Simulation summary

According to revTPSS, ordered K0.5Li0.5Sn2Cl5 [No. 97] (4.5 GPa) (remark: doubtful: the result may have an error that comes from the set-up or the analysis) has an effective mass of electrons of 0.45 m_e. According to HSE06+D3, ordered Zr0.75Ti0.25S2 [No. 166] (1 GPa) has a calculated minimum direct band gap of 1.228 eV.